{"formula": "tetragonal SrAg2GaS4", "sg": "I-42m", "xc": "r2SCAN", "EFG Vzz (Ag) [×10²¹ V/m²]": 10.5, "Ag quadrupolar asymmetry parameter ηQ": 0.00, "EFG Vzz (Sr) [×10²¹ V/m²]": -3.02, "Sr quadrupolar asymmetry parameter ηQ": 0.00, "magnitude of the Sr quadrupole coupling constant [MHz]": 22.2, "highest Sr NQR frequency [MHz]": 3.71}
{"formula": "monoclinic Ba2CaCuSb2F14", "sg": "C2/c", "xc": "HSE06", "largest magnitude of the magnetisation integrated over one Cu-centred atomic sphere [Bohr magnetons]": 0.81}
{"formula": "orthorhombic BaNiIn4", "sg": "Cmcm", "xc": "r2SCAN", "Re(ε) at 633 nm": -11, "optical dielectric constant (imaginary part, 633 nm)": 19}
{"formula": "monoclinic Sm2(CN2)3", "sg": "C2/m", "xc": "r2SCAN", "me* (DOS) [m_e]": 2.4, "NC (300 K) [cm⁻³]": 9.1e+19, "energy distance from the lowest conduction band to the next [eV]": 1.13, "effective hole mass [m_e]": 2.0, "m*_DOS,h [m_e]": 3.7, "effective density of states in the valence band at 300 K [cm⁻³]": 1.8e+20}